First-principles data

LiPtIn<sub>2</sub> in Fm-3m, no. 225 / LDA / density of states within about 0.2 eV of the Fermi level 0.245 states/eV per atom / mean Fermi velocity 10.95 10⁵ m/s
Zn4CuSi in P4/mmm / WC / density of states within about 0.2 eV of the Fermi level 0.262 states/eV per atom
V<sub>4</sub>C in I4<sub>1</sub>/amd, no. 141 / HSE03+SOC / density of states within about 0.2 eV of the Fermi level 0.378 states/eV per atom
TaN<sub>2</sub>F<sub>4</sub> in P-1, no. 2 / vdW-DF2 (remark: doubtful: the cell's symmetry or starting geometry may have kept it from a lower structure) / density of states within about 0.2 eV of the Fermi level 0.699 states/eV per atom
TaSi<sub>2</sub> in P4/nmm, no. 129 / r2SCAN+SOC / density of states within about 0.2 eV of the Fermi level 0.290 states/eV per atom
Fe2GaV in Fm-3m, -2.25% biaxial strain in the (001) plane / LDA / density of states within about 0.2 eV of the Fermi level 0.236 states/eV per atom / mean Fermi velocity 2.080 10⁵ m/s / energy relative to the unstrained cell 16.40 meV/atom / mean in-plane stress, positive in tension -10.65 GPa
Pd<sub>2</sub>Ag<sub>3</sub> in R-3m, no. 166 / HSE06 / density of states within about 0.2 eV of the Fermi level 0.282 states/eV per atom
GaAlNP in R3m, no. 160 / HSE06 / density of states within about 0.2 eV of the Fermi level 0.030 states/eV per atom / shear modulus (Hill average) 68.15 GPa / Young's modulus (Hill average) 172.1 GPa / elastic constant C11 214.3 GPa / elastic constant C12 66.47 GPa / elastic constant C13 61.81 GPa